Calculated properties

V2Zr2C3 [C2/m, No. 12], F in dilute solid solution; r2SCAN meta-GGA; heat of solution of fluorine on the carbon sublattice -3.11 eV; solution energy of F on the C site at saturation 1.80 eV; relaxation volume of F on the C site 1.2 Å^3
Al2Hf5C3 [R-3m, No. 166], F in dilute solid solution; DFT (PBEsol); heat of solution of fluorine on the carbon sublattice -2.84 eV; solution energy of F on the C site at saturation 1.79 eV; relaxation volume of F on the C site -0.6 Å^3
NbHf4C5 [R-3m, No. 166], F in dilute solid solution; DFT (PBEsol); heat of solution of fluorine on the carbon sublattice -3.06 eV; solution energy of F on the C site at saturation 1.19 eV; relaxation volume of F on the C site 2.7 Å^3
Nb5C2 [C2/c, No. 15], F in dilute solid solution; DFT-LDA; heat of solution of fluorine on the carbon sublattice -2.49 eV; solution energy of F on the C site at saturation 1.69 eV; relaxation volume of F on the C site 0.9 Å^3
Nb5ZrC5 [C2/m, No. 12], F in dilute solid solution; DFT (PBEsol); heat of solution of fluorine on the carbon sublattice -3.48 eV; solution energy of F on the C site at saturation 1.03 eV; relaxation volume of F on the C site 3.6 Å^3
Hf3ZrC2 [R-3m], dilute F solute; r2SCAN meta-GGA; heat of solution of fluorine on the carbon sublattice -3.00 eV; solution energy of F on the C site at saturation 2.07 eV; relaxation volume of F on the C site -1.2 Å^3
TiZrC2 [R-3m, No. 166], F in dilute solid solution; r2SCAN meta-GGA; heat of solution of fluorine on the carbon sublattice -5.18 eV; solution energy of F on the C site at saturation -0.39 eV; relaxation volume of F on the C site 3.2 Å^3